DFT results

With r2SCAN, we obtain for Nb21S8 (I4/m) a C16 of -3.3 GPa.

With r2SCAN+rVV10, we obtain for C30H22N4O8 (P-1) a C24 of 0.5 GPa, a C25 of 0.6 GPa, a C26 of -6.6 GPa, a C34 of -18.0 GPa, a C35 of 31.0 GPa and a C36 of -9.9 GPa.

With r2SCAN+U, we obtain for ZnVO3 (P-1) a C45 of 11.4 GPa, a C46 of -7.4 GPa and a C56 of -8.4 GPa.

Calculations on Sr4Ca4Mg (I4/mmm) with r2SCAN yield a C11 of 29.5 GPa, a C12 of 2.6 GPa, a C13 of 13.2 GPa, a C33 of 19.3 GPa, a C44 of 11.9 GPa and a C66 of 0.7 GPa.

With r2SCAN, we obtain for Ti2Nb2VB6 (Cmmm) a C11 of 576 GPa, a C12 of 99.3 GPa, a C13 of 137 GPa, a C22 of 525 GPa, a C23 of 133 GPa and a C33 of 461 GPa.

Calculations on Mg2AlB6 (Pbam) with r2SCAN yield a C11 of 490 GPa, a C12 of 76.3 GPa, a C13 of 10.6 GPa, a C22 of 480 GPa, a C23 of 9.8 GPa and a C33 of 373 GPa.

Calculations on Y2Pt4ZnSi3 (P-4m2) with r2SCAN yield a C11 of 226 GPa, a C12 of 95.9 GPa, a C13 of 145 GPa, a C33 of 227 GPa, a C44 of 59.2 GPa and a C66 of 7.5 GPa.

With r2SCAN, we obtain for Sc5RhIn4 (P4/mmm) a C11 of 119 GPa, a C12 of 56.4 GPa, a C13 of 64.4 GPa, a C33 of 113 GPa, a C44 of 58.7 GPa and a C66 of 47.3 GPa.